First-principles data

chalcopyrite CdSiAs2 [I-42d]
functional: DFT-r2SCAN
∂P<sub>a</sub>/∂T at constant strain at 300 K: 1.3 MPa/K
temperature derivative of thermal pressure in the b direction at 300 K: 1.3 MPa/K
c-axis thermal pressure coefficient at 300 K: 0.97 MPa/K

CuAu-ordered Ga2AsP [P-4m2]
functional: DFT-r2SCAN
∂P<sub>a</sub>/∂T at constant strain at 300 K: 1.4 MPa/K
temperature derivative of thermal pressure in the b direction at 300 K: 1.4 MPa/K
c-axis thermal pressure coefficient at 300 K: 1.4 MPa/K

ζ-Mn2N [Pbcn]
functional: DFT-r2SCAN
∂P<sub>a</sub>/∂T at constant strain at 300 K: 3.9 MPa/K
temperature derivative of thermal pressure in the b direction at 300 K: 3.8 MPa/K
c-axis thermal pressure coefficient at 300 K: 5.0 MPa/K

SrCuAs [P6<sub>3</sub>/mmc]
functional: DFT-r2SCAN
∂P<sub>a</sub>/∂T at constant strain at 300 K: 3.0 MPa/K
temperature derivative of thermal pressure in the b direction at 300 K: 3.0 MPa/K
c-axis thermal pressure coefficient at 300 K: 2.4 MPa/K

InGaN<sub>2</sub> [Pmc2<sub>1</sub>]
functional: DFT-r2SCAN
∂P<sub>a</sub>/∂T at constant strain at 300 K: 2.0 MPa/K
temperature derivative of thermal pressure in the b direction at 300 K: 2.1 MPa/K
c-axis thermal pressure coefficient at 300 K: 1.8 MPa/K

BaLaAlO<sub>4</sub> [P2<sub>1</sub>2<sub>1</sub>2<sub>1</sub>]
functional: DFT-r2SCAN
∂P<sub>a</sub>/∂T at constant strain at 300 K: 3.2 MPa/K
temperature derivative of thermal pressure in the b direction at 300 K: 3.8 MPa/K
c-axis thermal pressure coefficient at 300 K: 3.6 MPa/K

Ag<sub>2</sub>MgSnS<sub>4</sub> [I-4]
functional: DFT-r2SCAN
∂P<sub>a</sub>/∂T at constant strain at 300 K: 1.0 MPa/K
temperature derivative of thermal pressure in the b direction at 300 K: 1.0 MPa/K
c-axis thermal pressure coefficient at 300 K: 0.83 MPa/K

CdI2-type ZrSe<sub>2</sub>
functional: r2SCAN+rVV10
∂P<sub>a</sub>/∂T at constant strain at 300 K: 1.8 MPa/K
temperature derivative of thermal pressure in the b direction at 300 K: 1.8 MPa/K
c-axis thermal pressure coefficient at 300 K: 0.93 MPa/K

Al2SbAs [I-42d]
functional: r2SCAN+rVV10
∂P<sub>a</sub>/∂T at constant strain at 300 K: 0.90 MPa/K
temperature derivative of thermal pressure in the b direction at 300 K: 0.90 MPa/K
c-axis thermal pressure coefficient at 300 K: 0.87 MPa/K

Ca<sub>2</sub>CuO<sub>3</sub> [Immm]
functional: DFT-r2SCAN
∂P<sub>a</sub>/∂T at constant strain at 300 K: 4.4 MPa/K
temperature derivative of thermal pressure in the b direction at 300 K: 4.3 MPa/K
c-axis thermal pressure coefficient at 300 K: 4.5 MPa/K

SrAl2Ge2 [P-3m1]
functional: DFT-r2SCAN
∂P<sub>a</sub>/∂T at constant strain at 300 K: 2.1 MPa/K
temperature derivative of thermal pressure in the b direction at 300 K: 2.1 MPa/K
c-axis thermal pressure coefficient at 300 K: 2.2 MPa/K

HgCdTe<sub>2</sub> [R3m]
functional: r2SCAN+rVV10
∂P<sub>a</sub>/∂T at constant strain at 300 K: 0.52 MPa/K
temperature derivative of thermal pressure in the b direction at 300 K: 0.52 MPa/K
c-axis thermal pressure coefficient at 300 K: 0.53 MPa/K

Cr<sub>2</sub>AlC MAX phase [P6<sub>3</sub>/mmc]
functional: DFT-r2SCAN
∂P<sub>a</sub>/∂T at constant strain at 300 K: 4.3 MPa/K
temperature derivative of thermal pressure in the b direction at 300 K: 4.3 MPa/K
c-axis thermal pressure coefficient at 300 K: 4.5 MPa/K

stannite-type Cu<sub>2</sub>HgSnSe<sub>4</sub>
functional: DFT-r2SCAN
∂P<sub>a</sub>/∂T at constant strain at 300 K: 1.8 MPa/K
temperature derivative of thermal pressure in the b direction at 300 K: 1.8 MPa/K
c-axis thermal pressure coefficient at 300 K: 1.6 MPa/K

NiTi<sub>2</sub>O<sub>5</sub> [Cmcm]
functional: r2SCAN+U
∂P<sub>a</sub>/∂T at constant strain at 300 K: 3.4 MPa/K
temperature derivative of thermal pressure in the b direction at 300 K: 3.8 MPa/K
c-axis thermal pressure coefficient at 300 K: 3.6 MPa/K

CrB-type YSi
functional: DFT-r2SCAN
∂P<sub>a</sub>/∂T at constant strain at 300 K: 2.3 MPa/K
temperature derivative of thermal pressure in the b direction at 300 K: 2.6 MPa/K
c-axis thermal pressure coefficient at 300 K: 2.9 MPa/K